First-principles data

Compound & Case & Functional & Remark & E(separated products) − E(separated reactants) [eV] & Reaction energy from separated reactants to separated products at the most favorable site found [eV] & Energy of the adsorbed products relative to the separated reactants, prior to desorption [eV] & ΔE for desorption of the volatile product [eV] \\
\hline
a-InGaZnO₄ at a surface coverage of 6.9 OH/nm² & reaction O-H* + SiHCl3 → O-SiHCl2* + HCl (first ligand exchange), computational cell spanning 1.16 nm^2 & rev-vdW-DF2//r2SCAN+rVV10 & not checked against measurements; one patch of a glass that a learned potential made & -0.62 & -0.75 & -1.07 & 0.44 \\